DFT results

crystal, symmetry, functional, result
VTaC2, R-3m, LDA, atomic volume 9.7 Å3/atom
ordered Ta0.5Nb2.5N5, "Cm, No. 8", PBEsol, K0 237 GPa